Computed values

r2SCAN run on (010)-oriented Ca1 Ir1 Sr2 surface (Pnma), 9.7 Å slab (remark: doubtful: the k-mesh, or the interpolation on it, may be too coarse) finished: work function = 2.6 eV
HSE06 run on (100)-oriented Ag2 Ca3 Zn1 surface (Cmmm), 5.1 Å slab (remark: doubtful: it includes the strain energy of another functional's geometry) finished: surface formation energy = 0.6 J/m^2
HSE06 run on MnRh2Al (Fm-3m), (110) surface, 6.3 Å film finished: theoretical band gap E_g = 0.0 eV
PET-MAD-S 1.6 (machine-learned potential) run on In1 Pt2 Y1 (P21/m) (remark: without LO-TO splitting) finished: highest phonon wavenumber at q = 0 (without LO–TO splitting) = 178 cm-1
rev-vdW-DF2 run on chromium thiophosphate (C2/m), isolated sheet, layer count 1 finished: cleavage energy E_cl = 0.3 J/m^2
HISS run on vanadium, film, in (111) orientation,, approximately 8 Å thick finished: density of states within about 0.2 eV of the Fermi energy = 0.509 states/eV per atom
r2SCAN run on Ge2 Sb1 Sr5 (Fmmm), neutral vacant Sr site (Va_Sr) (9-fold site), calculated in a cell of 32 atoms finished: density of states within about 0.4 eV of the Fermi energy = 0.307 states/eV per atom
vdW-DF-C09 run on Cu1 Ge2 Ir1 La1 (I-4m2), substitutional Pd impurity at the Ir site (Pd_Ir), 1/5 substitution finished: density of states within about 0.4 eV of the Fermi energy = 0.604 states/eV per atom
r2SCAN+D3(BJ)-ATM run on (010)-oriented Ge1 O4 Si1 surface (Cmmm), 6.1 Å slab finished: surface formation energy = 1.2 J/m^2
PET-OMat-S+D3(BJ) (machine-learned potential) run on (010)-oriented O3 Sr1 V1 surface (P21/m), 5.9 Å slab finished: surface formation energy = 0.9 J/m^2
r2SCAN run on Ba2ScPd4Sb3 (P-4m2), Bi substituting for Sb (5-fold site), 16.7% Bi finished: unit-cell parameter a = 4.688 Å, unit-cell parameter c = 11.14 Å, mean dopant–neighbour distance over the 5 closest atoms = 2.843 Å, relative change in volume per atom = 1.133 %
r2SCAN run on (100)-oriented Pd3 S1 surface (Cmcm), 7.3 Å slab finished: density of states within about 0.2 eV of the Fermi energy = 0.471 states/eV per atom